compound; case; method; remark; shortest Si–Co bond length [Å]; length of the longest silicon–cobalt bond [Å]; d_min(Si–Si) [Å]; maximum bond distance r_max(Si–Si) [Å]; Si–Cl bond length to the adsorbate [Å]
uncovered (111) face of CoSi2 with a terminal silicon–cobalt–silicon trilayer; "surface Si atom (bonded to 3 Co and 3 Si, and to Cl of the adsorbate; 0.1 Å below the adsorbate-free surface's top heavy atom) beside reacted GaCl3 (split into Cl2Ga (on Co and Si) and Cl (on Co and Si)), coverage 0.91 per nm²"; r2SCAN+rVV10; other products may be lower; 2.22; 2.34; 2.55; 2.61; 2.16